First-principles data

tetragonal TiPd6In (P4/mmm, no. 123), point defect Ti_Pd (q = 0) (next to 8 Pd and 4 Ti), 32-atom cell, μi = μi(pure element) by PET-OMAD-S (machine-learned potential) -> formation energy -0.2 eV
C15 YbAl2, point defect O_i (q = 0), 24-atom cell, Yb-rich growth conditions by r2SCAN (remark: doubtful) -> formation energy -3.8 eV
Hf4ZrS9Se (P3m1), neutral Hf interstitial, 60-atom cell, from the pure elements by r2SCAN+D3(BJ) (remark: doubtful) -> formation energy -1.1 eV
triclinic BaLaZnNbO6 (P1, no. 1), point defect V_O (q = 0) (site 2 of 6), 40-atom cell, μi = μi(pure element) by PBEsol -> formation energy 5.2 eV
monoclinic Li4Ca3Si2N6 (C2/m, no. 12), point defect Li_Ca (q = 0) (8-fold site), 30-atom cell, μi = μi(pure element) by optB86b-vdW (remark: doubtful: it includes the strain energy of another functional's geometry) -> formation energy 2.4 eV
rhombohedral BaHfAs2 (R-3m, no. 166), point defect V_As (q = 0), 28-atom cell, μi = μi(pure element) by r2SCAN+SOC (remark: doubtful: it includes the strain energy of another functional's geometry) -> formation energy 3.2 eV
trigonal BaRuSbO6 (P312, no. 149), point defect V_O (q = 0), 27-atom cell, μi = μi(pure element) by HSE06 (remark: doubtful: it includes the strain energy of another functional's geometry) -> formation energy 2.9 eV
orthorhombic Ni3AgCu4 (Pmm2, no. 25), point defect Ni_Ag (q = 0), 32-atom cell, μi = μi(pure element) by PBEsol -> formation energy -0.3 eV
triclinic Sn2WMo2S10 (P1, no. 1), point defect V_S (q = 0) (site 3 of 6), 30-atom cell, μi = μi(pure element) by rVV10 -> formation energy 0.9 eV
LiAgCl2 (I-42d), neutral Li vacancy, 32-atom cell, from the pure elements by r2SCAN+D3(BJ) -> formation energy 4.3 eV
λ-MnO2, point defect F_i (q = 0), 24-atom cell, O-rich growth conditions by LDA (remark: not the ground state; doubtful: it includes the strain energy of another functional's geometry) -> formation energy 1.1 eV
monoclinic HfSTe (P21/m, no. 11), point defect V_Hf (q = 0), 24-atom cell, μi = μi(pure element) by rVV10 -> formation energy 4.4 eV
orthorhombic Y4S3O4 (Amm2, no. 38), point defect V_Y (q = 0) (site 2 of 3), 33-atom cell, μi = μi(pure element) by PBEsol -> formation energy 10.8 eV
tetragonal TiTe (P4/nmm, no. 129), point defect C_i (q = 0), 32-atom cell, Ti-rich growth conditions by PET-MAD-S 1.6 (machine-learned potential) (remark: doubtful: it includes the strain energy of another functional's geometry) -> formation energy 1.8 eV
trigonal K3TiTa2O9 (P-3m1, no. 164), point defect V_O (q = 0) (next to 2 Ta), 30-atom cell, μi = μi(pure element) by r2SCAN (remark: doubtful) -> formation energy 0.3 eV
tetragonal CrCo2Zn2 (I4/mmm, no. 139), point defect V_Cr (q = 0), 25-atom cell, μi = μi(pure element) by SevenNet-0 (machine-learned potential) -> formation energy 1.8 eV